At the HSE06, on the structure from r2SCAN level, PbVO3 (space group P4mm) shows an ion-clamped dielectric constant of 5.13.